First-principles data

Q: What does PET-OMat-S (machine-learned potential) give for Sc5NiAg4 [P4/mmm]?
A: The VRH shear modulus G is 29.44 GPa, the isotropic Young's modulus in the Voigt–Reuss–Hill (VRH) scheme is 79.06 GPa, the second-order elastic constant C11 is 108.2 GPa, the second-order elastic constant C12 is 69.54 GPa, the second-order elastic constant C13 is 72.64 GPa and the second-order elastic constant C33 is 107.1 GPa.

Task: estimate the EAM (force field) result for Ni12AlAgCu2 [P-1].
Answer: VRH shear modulus G 57.01 GPa, isotropic Young's modulus in the Voigt–Reuss–Hill (VRH) scheme 149.7 GPa, highest Gamma-point phonon wavenumber of the calculated cell 332.8 cm-1, ΔE_mix vs. C2/m Ni6AgCu and C2/m Ni6AlCu -0.279 meV per atom, isotropic Poisson ratio (VRH) 0.313 and longitudinal sound velocity vl (polycrystalline) 4.951 km s⁻¹

Task: estimate the MACE-MPA-0 (machine-learned potential) result for ZrTi4Fe5 [P4/mmm, No. 123].
Answer: VRH shear modulus G 77.77 GPa, isotropic Young's modulus in the Voigt–Reuss–Hill (VRH) scheme 202.8 GPa, second-order elastic constant C11 319.9 GPa, second-order elastic constant C12 83.41 GPa, second-order elastic constant C13 112.3 GPa and second-order elastic constant C33 294.3 GPa

Task: estimate the PET-OMat-S (machine-learned potential) result for FeCoNi4 [P3m1].
Answer: VRH shear modulus G 75.81 GPa, isotropic Young's modulus in the Voigt–Reuss–Hill (VRH) scheme 199.2 GPa, second-order elastic constant C11 317.9 GPa, second-order elastic constant C12 134.0 GPa, second-order elastic constant C13 89.87 GPa and second-order elastic constant C33 338.4 GPa